Calculated properties

PET-OMat-S (machine-learned potential) run on Hg₅S₂Se₂Te (space group Imm2), (100) surface, 4.3 Å film finished: γ_surf = 0.1 J/m^2
WC run on Al6As5P (space group P31m), (10-10) surface, 18.1 Å film (remark: doubtful: it includes the strain energy of another functional's geometry) finished: γ_surf = 0.8 J/m^2